When Ca on Al's site next to S on N's site in wurtzite AlN (space group P63mc) (charge 0, atom: Ca with 4 N at 2.17 to 2.52 Å and 1 S at 2.47 Å, part of the defect) is calculated with r2SCAN ΔSCF (remark: such values missed their lab check, which had only other elements), the Ca 2p binding energy minus that of calcium substituting for aluminum in charge state -1 is 0.24 eV, the initial-state term of ΔE_B(Ca 2p) (reference: Ca on the Al site, defect charge -1) is 0.33 eV and the core-hole screening contribution to the Ca 2p binding-energy shift with respect to substitutional Ca_Al with charge -1 is -0.09 eV.

We ran HSE06 ΔSCF on r2SCAN geometries on the fluorine–calcium complex (F_O–Ca_Zr) in m-zirconium oxide (charge -1, on the O site with 3 Zr at 2.05 to 2.16 Å, atom: Ca with 6 O at 2.20 to 2.39 Å and 1 F at 2.24 Å, part of the defect) (remark: such values missed their lab check, which had only other elements) and found that its Ca 2p binding energy minus that of calcium substituting for zirconium in charge state -2 is 0.47 eV.

When the calcium–carbon complex (Ca_Al–C_Al) in alpha-aluminium oxide (space group R-3c, no. 167) (charge -2, atom: Ca with 6 O at 2.07 to 2.36 Å and 1 C at 2.79 Å, part of the defect) is calculated with HSE06 ΔSCF on r2SCAN geometries (remark: such values missed their lab check, which had only other elements), the Ca 2p binding energy minus that of calcium substituting for aluminum in charge state -1 is 0.24 eV.

When the silicon–calcium complex (Si_Ga–Ca_Ga) in gallium(III) nitride (GaN) (charge 0, atom: Ca with 4 N at 2.21 to 2.26 Å, part of the defect) is calculated with PBEsol ΔSCF on r2SCAN geometries (remark: such values missed their lab check, which had only other elements), the Ca 2p binding energy minus that of calcium substituting for gallium in charge state -1 is 0.54 eV.

We ran PBEsol ΔSCF on r2SCAN geometries on the germanium–calcium complex (Ge_Ga–Ca_Ga) in monoclinic gallia (charge 0, on the Ga site with 6 O at 1.94 to 2.07 Å and the Ga site with 4 O at 1.84 to 1.87 Å, atom: Ca with 6 O at 2.20 to 2.31 Å, part of the defect) (remark: such values missed their lab check, which had only other elements) and found that its Ca 2p binding energy minus that of calcium substituting for gallium in charge state -1 is 0.47 eV.

When the vacancy–lanthanum complex (V_Ca–La_Ca) in fluorite calcium fluoride (charge -1, atom: Ca with 8 F at 2.25 to 2.41 Å, 3.8 Å from the defect) is calculated with r2SCAN ΔSCF (remark: such values missed their lab check, which had only other elements), the Ca 2p core-level shift (CLS) referenced to the ideal bulk crystal is -0.68 eV, the initial-state Ca 2p binding-energy shift with respect to the pristine crystal is -0.67 eV and the core-hole screening component of the calcium 2p XPS chemical shift vs. the defect-free crystal is -0.01 eV.